r2SCAN+D3(BJ) run on CuSbSe (Pmn2₁) finished: near-Fermi-level density of states (DOS, window half-width ≈ 0.2 eV) = 0.330 states/eV per atom
MACE-MPA-0 (machine-learned potential) run on Co-Pt compound CoPt (P4/mmm), on the lattice of RuPt (remark: without LO-TO splitting) finished: ω_max(Γ) = 146 cm-1